First-principles data

Cs2AgIrCl6 in Fm-3m | SevenNet-l3i5 (machine-learned potential) (remark: without LO-TO splitting) | ω_max(Γ) 297 1/cm
ScTa2In4 in I4/mmm, No. 139 | PBEsol (remark: without LO-TO splitting) | ω_max(Γ) 208 1/cm
ScCo3B2 in P6/mmm, No. 191 | vdW-DF2 (remark: without LO-TO splitting) | ω_max(Γ) 597 1/cm
Ni4Pd3 in I4/mmm, No. 139 | PET-OMat-S (machine-learned potential) (remark: without LO-TO splitting) | ω_max(Γ) 256 1/cm
LiTaRuSi in F-43m, No. 216 | PBEsol (remark: without LO-TO splitting) | ω_max(Γ) 473 1/cm
Eu3Sn2Se2Te3 in C2/m, No. 12 | PBEsol (remark: without LO-TO splitting) | ω_max(Γ) 138 1/cm
LiZnInSe3 in Cm, No. 8 | MACE-MPA-0+D3(BJ) (machine-learned potential) (remark: without LO-TO splitting) | ω_max(Γ) 416 1/cm
KHgBr3 in Pm-3m, No. 221 | vdW-DF3-opt2 (remark: without LO-TO splitting) | ω_max(Γ) 161 1/cm